Task: estimate the transition-state theory on rev-vdW-DF2//r²SCAN+rVV10 (no better than guessing on published processes) result for the initial uptake of isopropoxodimethylaluminium after the inhibitor butanethiol (100 Pa; a full layer wherever it stays) on bare Cu(111) versus amorphous SiO2 with 4.1 OH per nm² (precursor at 10 Pa) (remark: this method missed its lab check on sticking probabilities; first steps on ideal surfaces, not a film's selectivity; one patch of a glass that a learned potential made; the reference surface relaxed to a lower form; the slab has a lower form; this approach missed its lab check on selectivity; uptake on Cu(111) is rough; uptake on SiO2 may be too high).
Answer: log10 of the uptake rate on Cu(111) over that on SiO2 (150 °C) -37.9 and log10 of the uptake rate on Cu(111) over that on SiO2 (250 °C) -31.8